{"formula": "rhombohedral Au₃BiInSn", "sg": "R3", "xc": "r2SCAN", "E_form [eV per atom]": -0.04}
{"formula": "orthorhombic PtRh₃", "sg": "Cmmm", "case": "keeping the PtPd₃ lattice", "xc": "optPBE-vdW", "remark": "without LO-TO splitting", "ω_max(Γ) [cm-1]": 189}
{"formula": "HfLuB4", "sg": "Pmmm", "case": "on the lattice of HfZrB4", "xc": "rSCAN", "calculated band gap Eg [eV]": 0.00}
{"formula": "monoclinic CaO₈P₂Si", "sg": "C2/m", "xc": "r2SCAN", "remark": "doubtful", "reciprocal of the direction-averaged inverse hole effective mass [mₑ]": 1.739}
{"formula": "Ag2HgGeSe4", "sg": "I-42m", "xc": "HSE12", "volume [Å³/atom]": 26.6}
{"formula": "rhombohedral GeIn₂S", "sg": "R3̄m", "case": "keeping the In₂SiS lattice", "xc": "HSE06", "remark": "without LO-TO splitting", "ω_max(Γ) [cm-1]": 184}
{"formula": "cubic Cu₃Ni", "sg": "Pm3̄m", "case": "keeping the Cu₃Al lattice", "xc": "r2SCAN", "magnetic moment [μB per atom]": 0.00}
{"formula": "orthorhombic C₂Mo₂NNb", "sg": "Amm2", "xc": "r2SCAN", "remark": "without LO-TO splitting", "ω_max(Γ) [cm-1]": 631}